Computed values

formula, system, functional, Wiberg bond order from Ga to F, Wiberg bond order from Ga to water
aqueous [GaF2(H2O)4]⁺, "octahedral, singlet", ωB97M-V/SMD//B3LYP-D4 with no outer waters, 0.53, 0.35